Calculated properties

Q: What does r²SCAN give for Hf3N4 [Pbam]?
A: The D_calc is 11.84 g/cc and the cohesive energy E_c is 7.34 eV per atom.
As measured, Hf3N4 (cubic (c-Hf3N4), I-43d) has a density of 13.06 g/cm³.

Task: estimate the r2SCAN+rVV10 result for CuSc2AsS2 [R3m].
Answer: D_calc 4.32 g/cc, energy above the lowest-energy combination of other phases 61 meV/atom and cohesive energy E_c 5.16 eV per atom

Q: What does r2SCAN+rVV10 give for NaBeP [P6_3/mmc]?
A: The D_calc is 2.06 g/cc, the energy above the lowest-energy combination of other phases is -112 meV/atom and the cohesive energy E_c is 3.44 eV per atom.

Q: What does r2SCANh give for Ti5OsSi12O36 [C2]?
A: The D_calc is 3.57 g/cc.

Q: What does r2SCAN+U give for Ni3Mn3(AsO4)4 [R32]?
A: The D_calc is 5.12 g/cc and the energy above the lowest-energy combination of other phases is 26 meV/atom.

Q: What does r²SCAN give for Sc5InN5 [P4/mmm]?
A: The D_calc is 4.81 g/cc, the energy above the lowest-energy combination of other phases is 117 meV/atom, the cohesive energy E_c is 6.08 eV per atom and the electronic DOS g(E_F) is 0.08 per eV per atom.

Q: What does r2SCAN+rVV10 give for Sn2NF [Pccm]?
A: The D_calc is 5.96 g/cc, the energy above the lowest-energy combination of other phases is 150 meV/atom, the cohesive energy E_c is 3.93 eV per atom and the electronic DOS g(E_F) is 0.08 per eV per atom.

Q: What does r²SCAN give for NaHf2TaN4 [P6_3/mmc]?
A: The D_calc is 10.76 g/cc and the cohesive energy E_c is 6.67 eV per atom.